{"formula": "free-standing (111) slab of polar orthorhombic (Pca21) Hf0.5Zr0.5O2 with 5 cation layers", "case": "polarization along c, alternating Hf and Zr planes, 1 F⁻ adsorbed on the positive surface and as many O replaced by F on the negative surface per 45 Å² cell", "xc": "LDA on r²SCAN+rVV10 geometries", "remark": "not checked against measurements", "surface energy σ (mean of both faces, relative to the crystal and free HF and H2O at 0 K) [J m-2]": 1.00, "E − E_ref (ref.: bulk monoclinic P21/c with isolated HF and H2O at 0 K) [meV per cation]": 325.9, "energy of the parent bulk crystal relative to the bulk monoclinic (P21/c) phase [meV per cation]": 43.3, "energy change relative to the clean slab per surface charge pair added, with HF uptake and H2O release (negative if favourable) [eV]": -3.359, "ΔE_vac (P+ surface minus P− surface) [eV]": 0.42}
{"formula": "brookite TiO2(001) (Pbca, free-standing slab, 6 cation layers)", "case": "indexed with a = 9.2 Å, b = 5.4 Å, c = 5.1 Å, coverage of 5 H2O per 50 Å² on each surface", "xc": "one-shot HSE06 on r²SCAN+rVV10 orbitals and geometries", "remark": "the same calculation in r2SCAN+rVV10 missed its lab check", "surface energy σ (mean of both faces, relative to the crystal and free H2O at 0 K) [J m-2]": -0.27, "mean H2O uptake energy per molecule, relative to the adsorbate-free film (negative if downhill) [eV]": -0.756}
{"formula": "NiSi2 (311) surface", "sg": "Fm-3m", "case": "outer planes as cut: Ni/Si/Si/Ni at depths of 0.0/0.4/1.2/1.6 Å", "xc": "r²SCAN+rVV10//rev-vdW-DF2", "remark": "not checked against measurements", "surface energy σ (at mid-range chemical potentials) [J m-2]": 2.01}
{"formula": "freestanding (111)-oriented cubic Fm-3m ZrO2 thin film with a thickness of 5 cation layers", "case": "pristine surface, fixed symmetry", "xc": "r²SCAN on r²SCAN+rVV10 geometries", "remark": "not checked against measurements; keeps its phase only while its symmetry is held", "surface energy σ (mean of both faces) [J m-2]": 1.04, "relative energy with the bulk monoclinic (P21/c) phase set to zero [meV per cation]": 457.0, "vacuum-level difference ΔE_vac between the two sides (absolute value) [eV]": 0.00}